niobium phosphide (NbP) in P-6m2, no. 187, keeping the MoP lattice
functional: GGA-PBEsol
min. optical phonon freq. at Γ (imag. as negative): 426.0 cm⁻¹

MgInAlO4 in R3m, +2% uniaxial strain along [1-100]
functional: SevenNet-0 (machine-learned potential)
min. optical phonon freq. at Γ (imag. as negative): 111.4 cm⁻¹

Mn2O4Sr in C2/c, no. 15
functional: GGA-PBE
min. optical phonon freq. at Γ (imag. as negative): 56.43 cm⁻¹

Au3Cu3Sn2 in P-6m2
functional: MACE-MPA-0 (machine-learned potential)
min. optical phonon freq. at Γ (imag. as negative): 28.53 cm⁻¹

Rh3Si2 in P-3m1, +2% biaxial strain in the (0001) plane, other dimensions held
functional: GGA-PBEsol
min. optical phonon freq. at Γ (imag. as negative): 159.9 cm⁻¹

hexagonal-diamond germanium
functional: r²SCAN
min. optical phonon freq. at Γ (imag. as negative): 57.45 cm⁻¹

As2KPt2Y in Pmm2, no. 25
functional: PET-MAD-S 1.6 (machine-learned potential)
min. optical phonon freq. at Γ (imag. as negative): 43.48 cm⁻¹

Al2PSb in R3m, no. 160, at 6 GPa
functional: GGA-PBEsol
min. optical phonon freq. at Γ (imag. as negative): 54.36 cm⁻¹

Sn5SeTe4 in I4/mmm
functional: MACE-MPA-0 (machine-learned potential)
min. optical phonon freq. at Γ (imag. as negative): -67.37 cm⁻¹

PSn2 in I41/amd, no. 141
functional: MACE-MPA-0 (machine-learned potential)
min. optical phonon freq. at Γ (imag. as negative): 57.18 cm⁻¹

GaLuO3 in P63/mmc, no. 194
functional: GGA-PBEsol
min. optical phonon freq. at Γ (imag. as negative): 73.53 cm⁻¹

silver aluminate (AgAlO2) in P63/mmc, no. 194, under biaxial strain of +1% in the (0001) plane
functional: GGA-PBEsol
min. optical phonon freq. at Γ (imag. as negative): 48.58 cm⁻¹
ε∞ (isotropic average): 5.888
polarization-averaged long-wavelength refractive index: 2.426
birefringence (ne − no): -0.171

SnSiO4 in Cmmm, -1.5% biaxial strain in the (100) plane
functional: rigid-ion Morse (force field)
min. optical phonon freq. at Γ (imag. as negative): -162.8 cm⁻¹

C14GeSn in P-42m, no. 111
functional: PET-OMat-S (machine-learned potential)
min. optical phonon freq. at Γ (imag. as negative): 199.9 cm⁻¹

N2NaTa in R-3m, no. 166, under biaxial strain of +4.5% in the (0001) plane
functional: GGA-PBEsol
min. optical phonon freq. at Γ (imag. as negative): -172.9 cm⁻¹
ε∞ (isotropic average): 9.396
polarization-averaged long-wavelength refractive index: 3.065

In2SeS, sheet, +1.2% biaxial strain in its plane
functional: GGA-PBEsol
min. optical phonon freq. at Γ (imag. as negative): 39.57 cm⁻¹

Ni4O8PbTi in F-43m, no. 216, keeping the Ni4TiGeO8 lattice
functional: GGA-PBEsol
min. optical phonon freq. at Γ (imag. as negative): 110.2 cm⁻¹

gallium oxide (Ga2O3) in R3m, no. 160, keeping the Al2O3 lattice
functional: GGA-PBEsol
min. optical phonon freq. at Γ (imag. as negative): 126.1 cm⁻¹

As3In4P in I-42m, no. 121
functional: PET-OMat-S (machine-learned potential)
min. optical phonon freq. at Γ (imag. as negative): 55.84 cm⁻¹

Al2Ga2PSb3 in Pm, no. 6
functional: r²SCAN
min. optical phonon freq. at Γ (imag. as negative): 47.45 cm⁻¹

Na2NbO6Ta in C2, no. 5
functional: MACE-MPA-0 (machine-learned potential)
min. optical phonon freq. at Γ (imag. as negative): 29.83 cm⁻¹

SiGe in R-3m
functional: GFN1-xTB (tight binding)
min. optical phonon freq. at Γ (imag. as negative): 69.94 cm⁻¹

Al4N6ScY in Cm, no. 8
functional: PET-OMAD-S (machine-learned potential)
min. optical phonon freq. at Γ (imag. as negative): 169.2 cm⁻¹

AlInN2 in P-6m2, no. 187, keeping the GaAlN2 lattice
functional: GGA-PBEsol
min. optical phonon freq. at Γ (imag. as negative): -374.8 cm⁻¹

AlGa3P4 in P3m1, no. 156, keeping the Ga3AlAs4 lattice
functional: GGA-PBEsol
min. optical phonon freq. at Γ (imag. as negative): 67.76 cm⁻¹

BiC2V in P63mc, no. 186, under biaxial strain of +2.4% in the (0001) plane
functional: PBE+D3(BJ)
min. optical phonon freq. at Γ (imag. as negative): -25.98 cm⁻¹

AuBiF4 in Cmmm, no. 65
functional: GGA-PBEsol
min. optical phonon freq. at Γ (imag. as negative): -240.5 cm⁻¹

alpha-gadolinium
functional: PET-OMat-S (machine-learned potential)
min. optical phonon freq. at Γ (imag. as negative): 63.04 cm⁻¹

CGeSi2 in P-4m2, no. 115, under biaxial strain of +1% in the (001) plane
functional: PET-OMAD-S (machine-learned potential)
min. optical phonon freq. at Γ (imag. as negative): 172.1 cm⁻¹

CaNbO2S in P4/mmm, no. 123
functional: MACE-MPA-0 (machine-learned potential)
min. optical phonon freq. at Γ (imag. as negative): -182.7 cm⁻¹

Al2AsP in R3m, no. 160
functional: GFN1-xTB (tight binding)
min. optical phonon freq. at Γ (imag. as negative): 66.57 cm⁻¹

CdMg4O5 in Immm, no. 71, at 8 GPa
functional: SevenNet-l3i5+D3(BJ) (machine-learned potential)
min. optical phonon freq. at Γ (imag. as negative): 102.6 cm⁻¹